Computed values

At the HSEsol level, the (0 1 0) Mg₂Zn₃SSe₄ surface [Cm] (8.1 Å thin film) shows an electron affinity of 3.39 eV.